First-principles data

With r2SCAN+rVV10, we obtain for a freestanding Hf<sub>0.5</sub>Zr<sub>0.5</sub>O<sub>2</sub> membrane with (110) faces and 6 cation layers, derived from the tetragonal P42/nmc polymorph (indexed on a 3.6 × 3.6 × 5.2 Å cell, Hf and Zr in alternate planes, with 1 NH3 taken up on each face per 26 Å² cell) (remark: not checked against measurements; it may have no barrier to the lower form; only metastable) an average bond length of surface NH<sub>2</sub> bridging 2 metal atoms of 2.32 Å, a mean Bader charge of surface μ_2-NH<sub>2</sub> of -0.63 e, an average bond length of 2-fold coordinated surface O of 2.01 Å, a mean Bader charge of 2-coordinate oxygen at the surface of -1.26 e, an average bond length of 3-fold coordinated surface O of 2.12 Å and a mean Bader charge of 3-coordinate oxygen at the surface of -1.34 e.
With r2SCAN+rVV10, we obtain for an unsupported 8-cation-layer (110) slab cleaved from ferroelectric o-ZrO<sub>2</sub> (Pca21) (polar axis c, with 3 NH3 taken up on each face per 37 Å² cell) (remark: not checked against measurements) an average bond length of surface NH<sub>2</sub> bridging 2 metal atoms of 2.32 Å, a mean Bader charge of surface μ_2-NH<sub>2</sub> of -0.63 e, a Bader charge averaged over surface NH<sub>3</sub> species that bind no cation of -0.01 e, a mean surface M–(μ_1-NH<sub>3</sub>) distance of 2.36 Å, an average Bader charge per surface NH<sub>3</sub> with 1 cation neighbor of 0.05 e and an average bond length of 3-fold coordinated surface O of 2.12 Å.